Computed values

| crystal | symmetry | system | theory | remark | result |
|---|---|---|---|---|---|
| Sb2SeTe2 | #12 | sheet, number of layers: 1 | HSE06+D3 | - | mean distance to the nearest neighbour 2.903 Å; height between the outermost atoms 7.376 Å; lattice constant a 4.164 Å; lattice constant b 21.64 Å |
| Sc2ZnAl2(100) surface | #127 | film thickness 13.1 Å | r2SCAN | - | mean distance to the nearest neighbour 2.696 Å; distance between the film's outermost nuclei 12.17 Å; shortest distance between two atoms 2.534 Å |
| Ti5In2Bi(100) surface | #139 | film thickness 4.2 Å | r2SCAN | - | mean distance to the nearest neighbour 2.837 Å; distance between the film's outermost nuclei 3.103 Å; shortest distance between two atoms 2.714 Å |
| NiPt(001) surface | #141 | film thickness 7.6 Å | PBEsol | - | mean distance to the nearest neighbour 2.570 Å; distance between the film's outermost nuclei 5.656 Å; shortest distance between two atoms 2.555 Å |
| Pt2PdTe6 | - | (11-20) film, ~10 Å thick ({10-10} of the parent hexagonal lattice), outermost Te replaced by Se | PBEsol | - | mean distance to the nearest neighbour 2.592 Å; height between the outermost atoms 8.629 Å; distance from a replaced site to the nearest atom of the rest of the film 2.525 Å |
| CdHgS2(110) surface | #122 | film thickness 8.3 Å | HSE06 | - | mean distance to the nearest neighbour 2.482 Å; distance between the film's outermost nuclei 6.656 Å; shortest distance between two atoms 2.458 Å |
| Ti2PtNiAl2 | P-6m2 | (11-20) surface, 6.5 Å film | r2SCAN | - | mean distance to the nearest neighbour 2.514 Å; distance between the film's outermost nuclei 4.774 Å; shortest distance between two atoms 2.352 Å |
| double perovskite Sr2ScNbO6(010) surface | #14 | film thickness 5.7 Å | HSE06 | - | mean distance to the nearest neighbour 2.000 Å; distance between the film's outermost nuclei 4.780 Å; shortest distance between two atoms 1.837 Å |
| AgBiOSe(101) surface | #129 | film thickness 7.3 Å | HSE06 | - | mean distance to the nearest neighbour 2.445 Å; distance between the film's outermost nuclei 7.069 Å; shortest distance between two atoms 2.105 Å |
| MgY2Ga2(100) surface | #127 | film thickness 7.3 Å | r2SCAN | - | mean distance to the nearest neighbour 2.839 Å; distance between the film's outermost nuclei 6.100 Å; shortest distance between two atoms 2.637 Å |
| InGaAlP3(010) surface | #9 | film thickness 5.9 Å | HSE06 | - | mean distance to the nearest neighbour 2.368 Å; distance between the film's outermost nuclei 4.275 Å; shortest distance between two atoms 2.310 Å |
| Pt2PdNi6(100) surface | #136 | film thickness 15.3 Å | PBEsol | - | mean distance to the nearest neighbour 2.454 Å; distance between the film's outermost nuclei 14.03 Å; shortest distance between two atoms 2.321 Å |
| Zr5GaSn2(100) surface | #140 | film thickness 11.1 Å | r2SCAN | - | mean distance to the nearest neighbour 2.843 Å; distance between the film's outermost nuclei 9.826 Å; shortest distance between two atoms 2.761 Å |
| Sr3NiAg | C2/m | (010) surface, 8.2 Å film | r2SCAN | - | mean distance to the nearest neighbour 2.831 Å; distance between the film's outermost nuclei 6.897 Å; shortest distance between two atoms 2.272 Å |
| NpS | Fm-3m | (001) surface, 8.1 Å film | PBEsol | - | mean distance to the nearest neighbour 2.652 Å; distance between the film's outermost nuclei 5.735 Å; shortest distance between two atoms 2.585 Å |
| Ti6IrCo(100) surface | #139 | film thickness 6.4 Å | r2SCAN | doubtful | mean distance to the nearest neighbour 2.599 Å; distance between the film's outermost nuclei 4.306 Å; shortest distance between two atoms 2.498 Å |
| YbPdZn | - | (001) film, ~8 Å thick, outermost Yb replaced by Ce | PBEsol | - | mean distance to the nearest neighbour 2.676 Å; height between the outermost atoms 6.706 Å; distance from a replaced site to the nearest atom of the rest of the film 2.789 Å |
| PtPd5(010) surface | #12 | film thickness 16.5 Å | r2SCAN | - | mean distance to the nearest neighbour 2.714 Å; distance between the film's outermost nuclei 15.04 Å; shortest distance between two atoms 2.676 Å |
| CaCu2Al2(100) surface | #139 | film thickness 6.2 Å | r2SCAN | - | mean distance to the nearest neighbour 2.543 Å; distance between the film's outermost nuclei 4.242 Å; shortest distance between two atoms 2.327 Å |
| NaCd2InS4 | I-42m | (100) surface, 12.1 Å film | HSE06 | - | mean distance to the nearest neighbour 2.481 Å; distance between the film's outermost nuclei 12.02 Å; shortest distance between two atoms 2.391 Å |
| IrTe5 | C2/m | (010) surface, 6.1 Å film | r2SCAN | - | mean distance to the nearest neighbour 2.681 Å; distance between the film's outermost nuclei 4.105 Å; shortest distance between two atoms 2.533 Å |
| ScInS3 | Cmc21 | sheet, 1 layer | HSE06+D3 | - | mean distance to the nearest neighbour 2.466 Å; height between the outermost atoms 7.213 Å; lattice constant a 3.866 Å; lattice constant b 6.321 Å |
| CdS | P42/mnm | - | r2SCAN | doubtful | mean distance to the nearest neighbour 2.518 Å |
| Sc2ZnAl(110) surface | #123 | film thickness 7.0 Å | r2SCAN | - | mean distance to the nearest neighbour 2.873 Å; distance between the film's outermost nuclei 4.710 Å; shortest distance between two atoms 2.824 Å |